[HSE06 hybrid DFT] zinc-blende Ge0.5Si0.5, Au in an interstitial position (Au_i), ordered host, defect in charge state +1 (remark: rough, as an atom is too loosely held to be harmonic): stretching force constant between Au and Si (the 3 nearest Si) = 5.5 eV/Å², stretching force constant between Au and Ge (the 3 nearest Ge) = 5.6 eV/Å²